Computed values

Task: estimate the GGA-PBEsol result for tetragonal YOCl (P4/nmm) ((001) biaxial strain, ε∥ = +3%, ε⊥ = 0) (remark: without LO-TO splitting).
Answer: highest zone-center phonon 477 cm-1

Task: estimate the optB88-vdW result for half-Heusler YPtBi (+1% strain applied along the [111] axis) (remark: without LO-TO splitting).
Answer: highest zone-center phonon 154 cm-1

Q: What does GGA-PBE give for Na₆O₂BrI (P4/mmm) (remark: without LO-TO splitting)?
A: The highest zone-center phonon is 363 cm-1.

Task: estimate the LDA result for TiCo₂Bi (Fm3̄m) (with the lattice vectors of TiCo₂Sn) (remark: without LO-TO splitting).
Answer: highest zone-center phonon 213 cm-1

Task: estimate the r²SCAN result for ordered Sc₀.₇₅Al₀.₂₅N (Cmmm) (remark: without LO-TO splitting).
Answer: highest zone-center phonon 710 cm-1

Q: What does MACE-MPA-0 (machine-learned potential) give for ordered Ta₀.₂₅Nb₀.₇₅P (R3̄m) (remark: without LO-TO splitting)?
A: The highest zone-center phonon is 371 cm-1.

Task: estimate the MACE-MPA-0 (machine-learned potential) result for Ba₃P (P6₃/mcm) (under 4 GPa) (remark: without LO-TO splitting).
Answer: highest zone-center phonon 257 cm-1

Q: What does PET-MAD-S 1.6 (machine-learned potential) give for ordered W₀.₇₅Mo₀.₂₅O₃ (P4mm) (remark: without LO-TO splitting)?
A: The highest zone-center phonon is 1032 cm-1.

Task: estimate the GGA-PBE result for ZrSi₅N₈ (I4̄) (remark: without LO-TO splitting).
Answer: highest zone-center phonon 943 cm-1

Q: What does optB88-vdW give for Ge₃Br₂I₄ (P3̄m1) (remark: without LO-TO splitting)?
A: The highest zone-center phonon is 188 cm-1.

Q: What does PET-OMat-S (machine-learned potential) give for Zr3Mo2N5 (R-3m) (remark: without LO-TO splitting)?
A: The highest zone-center phonon is 546 cm-1.

Q: What does MACE-MPA-0 (machine-learned potential) give for TaSiC₂ (P3m1) (remark: without LO-TO splitting)?
A: The highest zone-center phonon is 988 cm-1.